{"compound": "ordered Ga0.5Al0.5N", "space_group": "P3m1, no. 156", "method": "GW (G₀W₀@PBE)", "theoretical energy gap [eV]": 4.05}
{"compound": "cubic CsGeCl3", "method": "PET-OMAD-S (machine-learned potential)", "atomic volume [Å³ per atom]": 28.3}
{"compound": "Cd2Zn6S7Se", "space_group": "Cm, no. 8", "method": "PET-MAD-S 1.6 (machine-learned potential)", "E_form [eV per atom]": -0.93}
{"compound": "AlBN2", "space_group": "P3m1", "system": "-3% biaxial strain in the (0001) plane", "method": "DFT (PBEsol)", "strain energy E_s [meV atom⁻¹]": 29.59, "average in-plane stress (tensile positive) [GPa]": -20.18}
{"compound": "ordered Hf0.125Ti0.875Si", "space_group": "Pm, no. 6", "system": "+0.5% uniaxial deformation along [010]", "method": "r2SCAN meta-GGA", "atomic volume [Å³ per atom]": 15.1}
{"compound": "RbZn2AsSe", "space_group": "I-4m2, no. 119", "method": "DFT-LDA", "atomic volume [Å³ per atom]": 27.0}
{"compound": "ZrMoO4", "space_group": "P21", "system": "+1.5% uniaxial strain along [001]", "method": "PET-OMAD-S (machine-learned potential)", "atomic volume [Å³ per atom]": 10.9}
{"compound": "Fe3Co2Ni", "space_group": "Cmmm, no. 65", "system": "+2% (001) biaxial strain", "method": "DFT (PBE)", "net magnetization [μB per atom]": 2.08}
{"compound": "TiNiIn", "space_group": "Amm2, no. 38", "method": "DFT-LDA", "net magnetization [μB per atom]": 0.12}
{"compound": "CoPd", "space_group": "R-3m", "system": "-1% uniaxial strain along [0001]", "method": "DFT (PBEsol)", "net magnetization [μB per atom]": 1.07, "measured": "unstrained CoPd (Fm-3m): saturation moment per atom 1.16 μB (extrapolated to 0 K and infinite field, magnetic induction)"}
{"compound": "NiO", "space_group": "R-3m, no. 166", "system": "+3% (0001) biaxial strain", "method": "DFT (PBEsol)", "unit-cell parameter a [angstrom]": 3.013, "cell length c [angstrom]": 6.821, "ρ [g/cm^3]": 6.937, "mean NN distance [angstrom]": 2.078, "shortest center-to-vertex distance in the Ni coordination polyhedron [angstrom]": 2.078, "d_max from Ni to its first coordination shell [angstrom]": 2.078, "measured": "unstrained NiO (NaCl type, rhombohedrally distorted, R-3m): a = 4.18 Å; unstrained NiO (trigonal, R-3m): density 6.853 g/cm³ (300 K, X-ray density)"}
{"compound": "H2Sb2TiO6", "space_group": "P-3m1, no. 164", "system": "same cell size and shape as H2Sb2ZrO6", "method": "DFT (PBE)", "electron effective mass [mₑ]": 0.57}